First-principles data

Crystal; Symmetry; System; Theory; Remark; Result
triplatinum tetroxide (Pt3O4); Pm-3n; (111)-oriented surface, 8.1 Å film; HSE03; -; electronic density of states near the Fermi level (within about 0.2 eV) 0.636 states/eV per atom
zirconium tungstate (ZrW2O8); P-3m1; -; mBEEF; doubtful; m_h* (harmonic average over directions) 3.145 mₑ
Ru2GeSn; P4/mmm; -; hybrid DFT (HSE06); -; computed energy band gap 0.0 eV
Sc5Co4Pd; P4/mmm; -; PET-OMat-S (machine-learned potential); -; E_f -0.5 eV atom⁻¹
chalcopyrite copper thiogallate; I-42d; iron substitutional on copper, 1 in 8; DFT (r2SCAN); -; "lattice parameter along the a axis 5.324 Å; unit-cell edge length c 10.53 Å; ⟨d⟩ from the doped site to its 4 NNs 2.299 Å; volume change per atom 0.318 %"
sanmartinite (zinc tungsten oxide); -; gallium substitutional on tungsten, 12.5% Ga; DFT (PBEsol); -; "net spin magnetisation per cell 3 μ_B; maximum local spin moment 0.614 μ_B"
Pd3Ni3GeSi2; P-62m; -; DFT (r2SCAN); -; electronic density of states near the Fermi level (within about 0.4 eV) 0.286 states/eV per atom
SrAg2Zn; R3m; (11-20)-oriented surface, 6.8 Å film; hybrid DFT (HSE06); doubtful: the cells may differ in a second way, such as a distortion that only some of them made, so their differences needn't come from the stated change; work function φ 2.9 eV
Pt5AgZn6; Cmmm; (010) surface, 12.0 Å film; WC; -; work function φ 4.7 eV
Li2Ba2ZrS5; C2/m; (010)-oriented surface, 8.0 Å film; DFT (r2SCAN); -; surface energy per unit area 0.6 J m⁻²
Mg4RhPd2Ag; R-3m; neutral magnesium-on-silver antisite, 32-atom cell, from the pure elements; DFT (r2SCAN); -; formation energy E_f 0.4 eV
Sr2Cu; Pnma; -; MACE-MPA-0 (machine-learned potential); -; average volume per atom 39 A^3/atom
Ca2Rh; I4/mcm; (101)-oriented surface, 4.6 Å film; r2SCAN+SOC; doubtful: it includes the strain energy of another functional's geometry; surface energy per unit area 0.7 J m⁻²
LaHfRh2; P4/mmm; (110)-oriented surface, 9.2 Å film; HSEsol; -; electronic density of states near the Fermi level (within about 0.2 eV) 0.568 states/eV per atom
A15 V3Si; Pm-3n; -; DFT (LDA); -; electronic density of states near the Fermi level (within about 0.4 eV) 1.248 states/eV per atom
D03 Fe3Ga; Fm-3m; Si substituting for Fe (next to 8 Fe), 4.17% Si; DFT (PBEsol); -; "lattice parameter along the a axis 5.658 Å; ⟨d⟩ from the doped site to its 8 NNs 2.390 Å; volume change per atom -0.438 %"
Sr2Cu7AgAs4; Cc; far pair; r2SCAN+D3(BJ); -; "electronic density of states near the Fermi level (within about 0.4 eV) 0.213 states/eV per atom; binding energy E_b of the defect pair (negative for attraction) 0.038 eV"
LiPoO2Br; P21/m; -; r2SCAN+D3(BJ)-ATM; -; average volume per atom 18 A^3/atom
Hf8Sb3As; Amm2; -; DFT (PBEsol); -; average volume per atom 21 A^3/atom
TcPtO4; P21/c; -; AM05; -; electronic density of states near the Fermi level (within about 0.4 eV) 0.535 states/eV per atom
In3PAs2; P-3m1; neutral interstitial arsenic, 24-atom cell, from the pure elements; DFT (r2SCAN); doubtful: it includes the strain energy of another functional's geometry; formation energy E_f 1.8 eV
ordered InP0.75Sb0.25; P1; neutral indium vacancy (site 1 of 4), 32-atom cell, from the pure elements; PET-OMat-S (machine-learned potential); -; formation energy E_f 1.7 eV
V3Ga2N; P4132; carbon substitutional on nitrogen, 12.5% C; DFT (r2SCAN); -; electronic density of states near the Fermi level (within about 0.4 eV) 0.564 states/eV per atom
Zn4O3S; I-42m; (100)-oriented surface, 11.9 Å film; hybrid DFT (HSE06); -; VBM depth below vacuum 5.1 eV
MgTiFe4; F-43m; -; WC; doubtful; "electronic density of states near the Fermi level (within about 0.4 eV) 0.922 states/eV per atom; spin polarization P close to the Fermi level -9.87 %; maximum local spin moment 1.876 μ_B"
MgIn2GeO6; R3; neutral magnesium vacancy, 40-atom cell, from the pure elements; DFT (r2SCAN); -; formation energy E_f 9.3 eV
TiTaCu2Ge4; P4mm; neutral tantalum-on-copper antisite, 32-atom cell; DFT (r2SCAN); -; electronic density of states near the Fermi level (within about 0.4 eV) 0.298 states/eV per atom
RhCo; I41/amd; (110)-oriented surface, 10.2 Å film; DFT (r2SCAN); doubtful; surface energy per unit area 2.3 J m⁻²
CsNaZnS2; C2/c; (100) surface, 10.0 Å film; DFT (PBEsol); -; CBM depth below vacuum 3.0 eV
SnPtGe; F-43m; neutral germanium-on-tin antisite, 24-atom cell, from the pure elements; MS-B86bl; doubtful: it includes the strain energy of another functional's geometry; formation energy E_f 0.2 eV
In2GaP3; Pmn21; germanium substitutional on gallium, 1 in 4; hybrid DFT (HSE06); -; "computed largest energy gap near the Fermi level 1.024 eV; computed highest occupied to lowest unoccupied eigenvalue gap 0.000 eV"
Ni3Cu3Al2; R3m; platinum substitutional on copper (next to 4 Al, 1 Cu and 3 Ni), 1 in 12; DFT (LDA); -; electronic density of states near the Fermi level (within about 0.4 eV) 0.539 states/eV per atom